Computed values

formula; system; functional; remark; BE(Ti 2p3/2) relative to the Fermi edge with single-line experimental calibration [eV]
clean (001)-oriented C54 TiSi2 surface; "surface Ti atom (bonded to H and 8 Si; level with the adsorbate-free surface's top heavy atom) beside adsorbed atomic H, 0.64 nm⁻² coverage"; PBEsol ΔSCF on r2SCAN+rVV10 geometries; "its lab check passed, but had no case like this; the thin slab distorts; the surface is metastable, as it has a lower form; its calibration, in a metal, may not carry over"; 453.82
pristine TiN(100); "surface Ti atom (bonded to 5 N, and to O of the adsorbate; 0.1 Å below the adsorbate-free surface's top heavy atom) beside intact adsorbed AlMe2(OiPr), 0.86 nm⁻² coverage"; PBEsol ΔSCF on r2SCAN+rVV10 geometries; "its lab check passed, but had no case like this; its calibration, in a metal, may not carry over"; 454.92